Computed values

compound, symmetry, system, theory, remark, result
ordered Zr0.2Ti0.8(1 0 1) surface, No. 87, 10.5 Å thick film, HSE, -, DOS near E_F (about ±0.2 eV) 0.998 states/eV per atom
Ti-W compound Ti3W4, No. 42, -, r²SCAN, -, DOS near E_F (about ±0.2 eV) 1.118 states/eV per atom
Mg-Y-Au compound MgY2Au, -, "(110)-oriented slab, approximately 8 Å thick, with Cu on the outermost Au sites", vdW-DF-cx, doubtful, DOS near E_F (about ±0.2 eV) 1.062 states/eV per atom
YAu3, Pmmn, -, HSE, -, DOS near E_F (about ±0.2 eV) 0.265 states/eV per atom
Ta2V2CN3, No. 156, -, HSE, -, DOS near E_F (about ±0.2 eV) 0.417 states/eV per atom
Ca-In-Ir-Sn compound CaIn2Ir4Sn4, -, "(001)-oriented slab, film thickness ~14 Å, plane indexed on the ordered lattice, Ge replacing the outermost Sn atoms", MS-B86bl, -, DOS near E_F (about ±0.2 eV) 0.443 states/eV per atom
Pd-Ni compound Pd13Ni2, No. 2, "(0 1 0) face, 12.6 Å thick film", HSE, -, DOS near E_F (about ±0.2 eV) 0.428 states/eV per atom; spin polarization P close to the Fermi level -55.42 %; maximum local spin moment 1.546 μB
Sc2Ta3C4, C2/m, "(001) surface, 6.9 Å film", HSE, -, DOS near E_F (about ±0.2 eV) 0.480 states/eV per atom
lanthanum gold nitride (LaAuN), No. 129, "(1 0 0) face, 3.6 Å thick film", HSE, doubtful, DOS near E_F (about ±0.2 eV) 0.159 states/eV per atom
CoNi3, P4/mmm, "(110) surface, 3.5 Å film", vdW-DF2, -, DOS near E_F (about ±0.2 eV) 1.514 states/eV per atom; spin polarization P close to the Fermi level -78.23 %; maximum local spin moment 1.865 μB
Co3PdNi6, P21/m, "(010) surface, 7.0 Å film", AM05, -, DOS near E_F (about ±0.2 eV) 1.339 states/eV per atom; spin polarization P close to the Fermi level -80.55 %; maximum local spin moment 1.904 μB
Au-In compound Au4In, No. 87, "(1 0 0) face, 13.2 Å thick film", DFT-LDA, -, DOS near E_F (about ±0.2 eV) 0.276 states/eV per atom